r2SCAN with HSE06 band edges run on NaZnP (space group P4/nmm), Zn antisite on the P site, in the growth regime where the defect forms most readily finished: formation energy for EF in the middle of the band gap = 2.09 eV
r2SCAN meta-GGA run on TaVMn (space group Cmcm), neutral Mn monovacancy, in the manganese-rich limit finished: defect formation energy = 2.2 eV